Calculated properties

Aurivillius-phase SrBi2Ta2O9 (space group Cmc21), interstitial Ag
functional: DFT-HSE06
minimum Ag–O interatomic distance in charge state +3: 1.98 Å
minimum Ag–O interatomic distance in charge state +1: 2.20 Å